substitutional Sn at the Co site 0.2 Å below the Al/Co-terminated CoAl(110) surface, Sn relaxes off the site; rev-vdW-DF2 (remark: metastable, as the impurity lies lower away from the site); z(Sn) − z(top atoms of clean surface) 1.12 Å; off-site relaxation distance of tin 1.32 Å; r(Sn–nearest Al) 2.81 Å; r(Sn–nearest Co) 3.01 Å; Bader charge on Sn -0.40 e; maximum displacement of the host atoms 0.14 Å
C2 adsorbed on silicon-terminated CoSi<sub>2</sub>(111) after deposition of 16.1 at./nm² of silicon, 1.12 nm² cell; rev-vdW-DF2; q<sub>ads</sub> (Bader) -1.50 e; adsorption-induced work function change 0.07 eV; highest harmonic wavenumber of the adsorbate 1870 1/cm
transformation of surface-bound Mo(NH<sub>2</sub>)I<sub>4</sub> into surface-bound Mo(HI)(NH)I<sub>3</sub> on the Mo/N-terminated (001) facet of β-phase Mo<sub>2</sub>N; harmonic transition-state theory on r2SCAN+rVV10//rev-vdW-DF2 (remark: the same calculation in rev-vdW-DF2 missed its lab check on barriers; only an estimate, as no saddle converged); log10 of the forward rate coefficient in s⁻¹ at 200 °C -3.4; log10 of the forward rate coefficient in s⁻¹ at 300 °C -0.2; log10 of the forward rate coefficient in s⁻¹ at 400 °C 2.0
interstitial-type H defect near the interface of a monoclinic HfO<sub>2</sub>(001) layer on non-crystalline SiO<sub>2</sub>, 1.5 Å into the amorphous SiO2 from interface 1, bonded to 1 O at charge +1, bonded to 1 Si at charge -1, Fermi level at the VBM of monoclinic HfO2, against H2 molecules; hybrid DFT (HSE06) (remark: one site in one model; not checked against measurements); ΔH<sub>f</sub> (q = +1) -3.53 eV; ΔH<sub>f</sub> (q = -1) 4.66 eV
a-Ta<sub>2</sub>O<sub>5</sub> with a surface OH coverage of 4.7 per nm², reaction HfCp2Cl2 → Hf(C5H5)2Cl* + Cl* (HfCp2Cl2 = dichlorobis(cyclopentadienyl)hafnium), 1.27 nm² cell; r2SCAN+rVV10 (remark: one patch of a glass that a learned potential made; the slab has a lower form); Bader partial charge on the reacting Ta atom in the transition-state structure 2.98 e; Bader partial charge on the reacting O atom in the transition-state structure -1.27 e; Bader partial charge on the reacting Hf atom in the transition-state structure 2.30 e; Bader partial charge on the reacting Cl atom in the transition-state structure -0.63 e
amorphous InGaZnO4 (cooled at 270 K/ps), In atom (bonded to 5 O; 4.00 Å from the defect) at interstitial H (charge -1; as H on metal; nearest metals In at 1.8 Å, Zn at 2.0 Å, Zn at 2.5 Å, Ga at 3.2 Å and Zn at 3.2 Å); DFT (r2SCAN) (remark: not checked against measurements; a learned potential made the glass; usually not the lowest form at this charge; includes a lasting rearrangement of the glass; without the cell's charged background, about 0.2 eV higher per unit of positive charge; with the core hole its sign may differ); initial-state In 1s core-level shift (CLS) from the mean In binding energy in the defect-free film -0.40 eV; initial-state In 1s core-level binding energy shift relative to the same atom in the defect-free structure -0.09 eV
theta-CuGa<sub>2</sub> (P4/mmm), r2SCAN structure; PBEsol + Boltzmann transport with a constant mean free path (remark: the same calculation in r2SCAN missed its lab check); n<sub>H</sub>(295 K) from the magnitude of the mean Hall coefficient 117 ×10²² cm⁻³; Hall mobility at 295 K normalized to a 1 nm mean free path 0.0555 cm² V⁻¹ s⁻¹
free-standing TiO<sub>2</sub> in the rutile structure (P42/mnm, (100) slab, thickness = 6 cation layers), 2×2 cell, with 1 NH3 taken up on each face per 54 Å² cell; r2SCAN on r2SCAN+rVV10 geometries (remark: not checked against measurements; sensitive to the arrangement of H); magnitude of the vacuum potential step across the slab 0.01 eV